DFT results

| crystal | case | functional | remark | result |
|---|---|---|---|---|
| germanium (100) surface in the 2×1 reconstruction with one hydrogen atom at each end of every dimer | etch step (*Ge)GeF3 + H2O(g) → *GeH + GeF3(OH)(g) (H2O breaking the last Ge-Ge back bond; once the site has reacted with 2 HF), simulation cell of 1.28 nm² | r2SCAN+rVV10 | its k-points omit Γ, so the gap may be too wide | calculated pre-reaction bandgap of the thin slab with surface states 1.48 eV; calculated band gap of the thin slab at the transition state, including surface states 1.47 eV |
| one Fe atom on free-standing monolayer h-BN with a single N vacancy | - | HSE06+rVV10 on r2SCAN+rVV10 geometries | the same calculation in r2SCAN+rVV10 missed its lab check | binding energy at the global-minimum site with respect to the free atom, positive if bound 2.85 eV; ΔE$_{TS}$ for atom permeation, referenced to the gas-phase atom 0.50 eV; energy at the most stable site relative to an adatom on the pristine sheet -2.86 eV; energy of the penetration transition state referenced to the adatom on the pristine sheet 0.49 eV |